Calculated properties

formula, case, theory, remark, transition-state energy relative to the separately adsorbed reactants [eV]
the reaction Mo(acac)2* + H* → Mo(acac)* + Hacac* on Mo(111), "Hacac: acetylacetone (enol), acac: acetylacetonate", rev-vdW-DF2, "this method missed its lab check; a much lower path may exist; only an estimate, as no saddle converged", 4.13
CH₂C(O)CHCHCHC* + O* -> CH₂C(O)CCHCHC* + OH* on Pt (111), -, RPBE//rev-vdW-DF2, -, 0.87